## monoclinic HfO2 [P21/c], S on O's site, on the O site with 3 Hf neighbours at a mean 2.08 Å, net spin 0 μB at charge +6 and 1 μB at charge +5, in a metastable form at charge +6
HSE06 hybrid DFT results
remark: it has rearranged away from the named sites; the same atoms are lower as another defect; one charge is never the lowest (negative U); an unsure charge correction
(5+/6+) level relative to the valence band maximum: 1.03 eV
(5+/6+) level's depth below the conduction band minimum: 4.69 eV

## Pt on S's site in free-standing monolayer 1T-PtS2
HSE06 hybrid DFT results
remark: the defect holds the carrier little better than the perfect sheet does; such values missed their lab check
(1-/0) level relative to the valence band maximum: 2.78 eV
(1-/0) level's depth below the conduction band minimum: -0.09 eV
absolute (0/-1) transition level (vacuum level = 0): -4.24 eV